compound, space group, case, functional, Gd Mössbauer isomer shift with respect to a source in SmPd₃ [mm/s], Gd quadrupole coupling constant [mm/s], Gd-site Vzz [×10²¹ V/m²], EFG asymmetry parameter η at the Gd site
GdYCu₂O₂S₂, P4mm, Mössbauer hyperfine parameters of 155Gd, DFT (r2SCAN), 0.51, 4.87, 11.1, 0.00
K3GdAs2S8, C2/c, 155Gd Mössbauer spectrum, r²SCAN+rVV10, 0.59, -4.74, -10.8, 0.37